Computed values

Formula	Space group	Method	Remark	Energy of mixing from Cd6S5Se and Cd6S5Te in the Cm structure [meV/atom]
triclinic Cd12S10TeSe	#1	DFT-LDA	doubtful: it includes the strain energy of another functional's geometry	-0.059